According to r2SCAN+rVV10, Y<sub>2</sub>SnBi (space group No. 63) has a maximum ρλ over the transport axes of 65.7 ×10⁻¹⁶ Ω m². According to r2SCAN meta-GGA, Ag3Au4Sn2 (space group P-1) has a maximum ρλ over the transport axes of 17.0 ×10⁻¹⁶ Ω m². According to r2SCAN meta-GGA, La<sub>6</sub>YGa<sub>2</sub> (space group No. 12) has a maximum ρλ over the transport axes of 53.4 ×10⁻¹⁶ Ω m². According to r2SCAN meta-GGA, V<sub>11</sub>Ga (space group No. 71) has a maximum ρλ over the transport axes of 18.4 ×10⁻¹⁶ Ω m². According to r2SCAN meta-GGA, CuAg<sub>3</sub>Au<sub>4</sub> (space group No. 139) has a maximum ρλ over the transport axes of 10.5 ×10⁻¹⁶ Ω m². According to r2SCAN meta-GGA, Ta2V4Ge3N3 (space group C2/c) has a maximum ρλ over the transport axes of 31.9 ×10⁻¹⁶ Ω m². According to r2SCAN meta-GGA, Nb<sub>2</sub>Ru<sub>3</sub>Ga (space group No. 65) has a maximum ρλ over the transport axes of 48.2 ×10⁻¹⁶ Ω m². According to r2SCAN meta-GGA, CeRu3Si2 (space group P6/mmm) has a maximum ρλ over the transport axes of 35.1 ×10⁻¹⁶ Ω m² and a spin polarization P of the electric current of -52 %. According to r2SCAN meta-GGA, MgRhIn<sub>3</sub> (space group No. 63) has a maximum ρλ over the transport axes of 16.6 ×10⁻¹⁶ Ω m². At the r2SCAN meta-GGA level, Ca<sub>4</sub>PtGa (space group No. 15) shows a maximum ρλ over the transport axes of 32.7 ×10⁻¹⁶ Ω m² and a spin polarization P of the electric current of -1 %. According to r2SCAN meta-GGA, Ni<sub>2</sub>Au<sub>2</sub>In (space group No. 74) has a maximum ρλ over the transport axes of 14.3 ×10⁻¹⁶ Ω m². According to r2SCAN meta-GGA, Ca<sub>2</sub>PdGe<sub>3</sub> (space group No. 69) has a maximum ρλ over the transport axes of 40.2 ×10⁻¹⁶ Ω m².